DFT results

With a dielectric-dependent hybrid+SOC, we obtain for SrTiO3/LaAl0.5Ga0.5O3 on SrTiO3(001) (remark: this method failed a lab check: barrier for electrons) an electron barrier from the first layer into the second of 1.933 eV. Calculations on an In0.25Al0.1875Ga0.5625As0.1875P0.8125/Al0.125Ga0.875As0.5P0.5 heterostructure (substrate: GaAs(110)) with HSE06+SOC yield an electron barrier from the first layer into the second of -0.093 eV, a hole barrier from the first layer into the second of -0.203 eV, a calculated first layer's gap of 2.060 eV and a calculated second layer's gap of 1.763 eV.